Simulation summary

With DFT (PBE), we obtain for Zn₃S₂Se (P3m1, No. 156) (+2.4% equibiaxial strain in (11-20), other strain components zero) a mean distance to the nearest neighbour of 2.415 Å, a shortest distance from Se to its first shell of neighbours of 2.471 Å and a longest distance from Se to its first shell of neighbours of 2.532 Å.
With DFT-LDA, we obtain for CdAlTlTe₄ (I-4, No. 82) (in the CdAlInTe₄ lattice) a hole mass (harmonic mean over directions) of 0.238 m_e.